Simulation summary

Q: What does v2-sregTM give for the (110) facet of CuAsO₄ in I4₁md (6.7 Å thick)?
A: The electron affinity is 7.4 eV.

Task: estimate the HISS result for the (11-20) facet of MgPbSSe in P-6m2 (6.0 Å thick).
Answer: electron affinity 4.1 eV

Task: estimate the r²SCAN+rVV10 result for the (11-20) facet of SrVZnF₆ in P312 (5.4 Å thick).
Answer: electron affinity 2.5 eV

Task: estimate the TASK result for the (100) facet of YCuO₃ in Pnma (12.4 Å thick).
Answer: electron affinity 5.2 eV

Q: What does HSE06 give for the (100) facet of YZnSbO in P4/nmm (4.0 Å thick)?
A: The electron affinity is 2.8 eV.

Q: What does r²SCAN+D3(BJ)-ATM give for the (001) facet of Sc₂MoO₆ in P4₂/mnm (13.9 Å thick)?
A: The electron affinity is 2.5 eV.

Task: estimate the HISS result for a nanosheet of BiRhBr₆ in C2 (2-layer).
Answer: electron affinity 4.5 eV

Q: What does HISS give for a slab model of the (100) surface of Sr₂In₂O₅ (≈14-Å-thick layer with the outermost Sr substituted by Ca, indices in the ordered crystal's lattice basis)?
A: The electron affinity is 2.3 eV.

Task: estimate the HSE06 result for the (010) facet of SrBiO₂Br in P2₁/m (6.4 Å thick) (remark: doubtful: the cell's symmetry or starting geometry may have kept it from a lower structure).
Answer: electron affinity 1.6 eV

Task: estimate the r2SCAN result for the (100) surface of In2AlPSb2 in I-4m2 (4.4 Å film).
Answer: electron affinity 3.9 eV

Measurements on Zn2SnO4 (Fd-3m) find an electron affinity of 4.33 eV.
Task: estimate the HSE06 result for the (110) facet of Zn₂SnO₄ (dizinc stannate) in Cmmm (9.6 Å thick).
Answer: electron affinity 4.2 eV

Task: estimate the r2SCAN result for the (100) facet of Zn₂Sn₂GeO₈ in C2/m (10.4 Å thick).
Answer: electron affinity 5.1 eV